First-principles data

We ran DFT (r2SCAN) on Al-site Cl at the [1-10] symmetric tilt Σ3 (111) grain boundary in CsCl-type NiAl (one solute atom per 0.57 nm²) (remark: not checked against measurements) and found that its effect of solute on work of separation, per solute atom, Rice-Wang (positive = cohesion-enhancing, negative = embrittling), ground-state solute site on either fracture surface is -4.42 eV, its change in work of separation per unit area (solute at its most stable site on either fracture surface) is -1.25 J m-2 and its E_seg^FS (substitutional in bulk NiAl → lowest-energy site on either fracture surface, negative = bound) is -5.43 eV.
When fcc Cu Σ9 (221)[1-10] symmetrical tilt grain boundary with Pb impurity (one solute atom per 0.77 nm²) is calculated with RPBE (remark: only its sign in r2SCAN was checked against measurements), the effect of solute on work of separation, per solute atom, Rice-Wang (positive = cohesion-enhancing, negative = embrittling), without solute rearrangement to other surface sites is -1.49 eV.
We ran DFT (r2SCAN) on tin at the Σ7 (321)[-111] symmetric tilt grain boundary in fcc gold (one solute atom per 0.95 nm²) (remark: only its sign was checked against measurements) and found that its effect of solute on work of separation, per solute atom, Rice-Wang (positive = cohesion-enhancing, negative = embrittling), without solute rearrangement to other surface sites is -0.41 eV and its change in work of separation per unit area (solute left in its as-cleaved position) is -0.07 J m-2.
We ran DFT-PBEsol on interstitial N at the coincidence interface of C54 TiSi2(001) with Ru(0001) (one solute atom per 0.79 nm², matched at 1:3 surface cells, rotated by 29.9°, Ru strained by 2% and 1.4%, with a the shortest axis and c the longest) (remark: the same calculation in r2SCAN missed its lab check; an idealized interface, with no sites tried inside the Ru; the conductor would break within itself first) and found that its Δ(2γ_int) per solute atom in the Rice-Wang model, solute on the TiSi2 fracture surface (negative = embrittling) is -1.93 eV.